Formula, Space group, Case, Method, Remark, Result
the asymmetric 42° grain boundary (1 0 0)/(3 2 0) in δ-Ni2Si, -, -, PBEsol + Landauer transport, the same calculation in r2SCAN missed its lab check on pure metals' clean boundaries; may depend on the cell's size; a form of nearly equal energy has another resistance; may not be converged, RA product 1.93 fΩ m²; ⟨R⟩ for electrons impinging from the (1 0 0) grain 56.9 %; ⟨R⟩ for electrons impinging from the (3 2 0) grain 56.5 %; Landauer–Büttiker conductance per unit area 0.2933 ×10¹⁵ S/m²
bare RuAl(110) surface, -, "C atom (bonded to 3 C and Ru; one of 2 alike) of intact adsorbed tricarbonyl(2,3-dimethylbutadiene)ruthenium, areal coverage of 1.00 per square nanometer", r2SCAN on r2SCAN+rVV10 geometries, "at best metastable, as a reacted form is lower; a charge-transfer final state, so the main line may lie higher", "Bader charge on C in the core-hole state, including the charge of the hole -1.21 e; Bader electrons gained by the adsorbate upon core-hole creation (overestimates the charge transfer) 0.85"
β-trisilicon tetranitride, -, "substitutional Y on the Si site, charge 0, spin 1/2, about Cs symmetry, nucleus: N with 3 Si at 1.71 to 1.74 Å, 2.71 Å from the atom with the most spin, mean of 2 alike", PBEsol on HSE06 geometries, -, ¹⁴N Fermi contact hyperfine constant 0.32 MHz; ¹⁴N anisotropic hyperfine constant b (A∥ = a + 2b) 1.92 MHz; ¹⁴N quadrupole coupling constant e²qQ/h -2.02 MHz; net spin within the atom's Voronoi cell 0.033 electrons
the gas-phase dissociation MoCl5(NH2)⁺ (rearranged) → MoCl5⁺ + NH2, -, -, ωB97M-V//ωB97X-D3(BJ), not checked against measurements, reaction energy for dissociation at 0 K 2.23 eV
clean Cu(111), -, "reaction C2H5* → C2H4 + H* at a full inhibitor layer of iodoethane (bound by EtI → C2H5* + I*; 2.7 per nm²), 1.48 nm² supercell", RPBE//r2SCAN+rVV10, r2SCAN+rVV10 missed its lab check on layers' densities and losses, reaction barrier 0.88 eV; reaction energy with products adsorbed 0.43 eV; ΔE_r (gaseous product desorbed) -0.02 eV; desorption energy of the gaseous by-product -0.46 eV
tetragonal copper dialuminide, "I4/mcm, tetragonal", "N-O pair (interstitial N and interstitial O), solutes separated by 4.42 Å in a θ-phase supercell of 96 sites, no host atom adjacent to both, 4 Al next to N and 4 Al next to O", r2SCAN, -, excess relaxation volume of the pair over the two separated defects combined 0.1 Å³; maximum host-atom displacement 0.30 Å; q_Bader(N) -2.41 e; shortest N-Al interatomic distance 1.88 Å; q_Bader(O) -1.83 e; shortest O-Al interatomic distance 1.90 Å
gas-phase reaction Al(N(CH3)2)3 → AlH(N(CH3)2)2 + CH3NCH2, -, -, optB88-vdW//PBE0-D3(BJ), not checked against measurements, reaction enthalpy at 298 K 154.8 kJ/mol
B19 WIr, Pmma, "(011) top surface, current along [100], single crystal with fully diffuse surfaces", r2SCAN + a Boltzmann size-effect model, not checked against measurements; its bulk resistivity comes from a calculation that missed its lab check, resistivity of a 5 nm wide square wire at 295 K 23.9 micro-ohm cm; resistivity of a 10 nm wide square wire at 295 K 18.2 micro-ohm cm; resistivity of a 20 nm wide square wire at 295 K 15.0 micro-ohm cm